scandium sulfide (Sc4S3) [I-43d, no. 220], (411) slab
functional: r2SCAN meta-GGA
γ_surf: 1.10 J m-2

Ca2AsCl [R-3m], (10-17) surface
functional: r2SCAN+rVV10
γ_surf: 0.57 J m-2

Ga5As3Se3 (110) surface [Pmm2, no. 25]
functional: r2SCAN meta-GGA
γ_surf: 0.72 J m-2

Ta-Ru compound TaRu2 [I4/mmm, no. 139], (103) slab
functional: r2SCAN meta-GGA
γ_surf: 2.37 J m-2

Cu3SiSe4 (001) surface [I-42m, no. 121]
functional: r2SCAN meta-GGA
γ_surf: 0.49 J m-2

BiAlSeCl4 (112) surface [I-4, no. 82]
functional: r2SCAN+rVV10
γ_surf: 0.21 J m-2

perovskite DyGaO3 (001) surface
functional: r2SCAN meta-GGA
γ_surf: 1.59 J m-2

Na4Ni3Sb2O10 (131) surface [C2/m, no. 12]
functional: r2SCAN+U
γ_surf: 0.99 J m-2

CaMnGeO4 [Pnma], (100) surface
functional: r2SCAN+U
γ_surf: 1.05 J m-2

iridium zirconium silicide (Ir2ZrSi) [Cmcm, no. 63], (131) slab
functional: r2SCAN meta-GGA
γ_surf: 2.14 J m-2

rock-salt MgTe (311) surface
functional: r2SCAN meta-GGA
remark: perhaps lowered by a distortion
γ_surf: 0.39 J m-2

mercury tungsten nitride (HgWN2) [P6_3/mmc, no. 194], (10-13) slab
functional: r2SCAN meta-GGA
remark: perhaps lowered by a distortion
γ_surf: 0.36 J m-2